Within r²SCAN+DMFT on the frontier bands at 600 K, paramagnetic, CrHoO₄ (space group I4₁/amd, tetragonal) (remark: 4f levels left out; 4f moments left out) is found to have a frontier-band DMFT gap in the paramagnetic phase of 2.48 eV and a frontier-band DMFT long-time local moment of 1 Bohr magnetons.
O₄SnV (space group P1̄, triclinic) (bands: r2scan, kelvin: 600) was studied in r²SCAN+DMFT on the frontier bands at 600 K, paramagnetic, where its frontier-band DMFT gap in the paramagnetic phase equals 1.79 eV and its frontier-band DMFT long-time local moment equals 1 Bohr magnetons.
perovskite CrO₃Sm was studied in r²SCAN+DMFT on the frontier bands at 600 K, paramagnetic (remark: 4f levels left out; 4f moments left out), where its frontier-band DMFT gap in the paramagnetic phase equals 3.91 eV and its frontier-band DMFT long-time local moment equals 3 Bohr magnetons.
LuVO3 (space group Pnma) was studied in r²SCAN+DMFT on the frontier bands at 600 K, paramagnetic, where its frontier-band DMFT gap in the paramagnetic phase equals 1.82 eV and its frontier-band DMFT long-time local moment equals 2 Bohr magnetons.
Ca₂O₃V (space group P3̄m1, trigonal) was studied in r²SCAN+DMFT on the frontier bands at 600 K, paramagnetic, where its frontier-band DMFT gap in the paramagnetic phase equals 4.21 eV and its frontier-band DMFT long-time local moment equals 3 Bohr magnetons.
Within r²SCAN+DMFT on the frontier bands at 600 K, paramagnetic, perovskite HoO₃V (remark: 4f levels left out; 4f moments left out) is found to have a frontier-band DMFT gap in the paramagnetic phase of 1.71 eV and a frontier-band DMFT long-time local moment of 2 Bohr magnetons.
MoO₃Y (space group Pnma, orthorhombic) was studied in r²SCAN+DMFT on the frontier bands at 600 K, paramagnetic, where its frontier-band DMFT gap in the paramagnetic phase equals 2.32 eV and its frontier-band DMFT long-time local moment equals 2.9 Bohr magnetons.
Within r²SCAN+DMFT on the frontier bands at 600 K, paramagnetic, MgMo₂O₄ (space group Fd3̄m, cubic) is found to have a frontier-band DMFT gap in the paramagnetic phase of 2.52 eV and a frontier-band DMFT long-time local moment of 2.9 Bohr magnetons.